Simulation summary

Formula  Symmetry  Functional  Result
LaNiGe3  I4mm  r2SCAN  magnetization M 0.00 Bohr magnetons per atom
K4CdP2  R-3m  r²SCAN+rVV10  calculated Kane energy parameter of the lowest vertical band-to-band transition 0.00 eV; calculated blueshift of the optical absorption onset from the electronic band gap 0.70 eV
Cd2(HCO2)3(OH)  P1  r2SCAN  calculated energy band gap 4.21 eV
GeSi2O6  C2  r2SCAN  shear modulus G 38 GPa; tensile modulus 88 GPa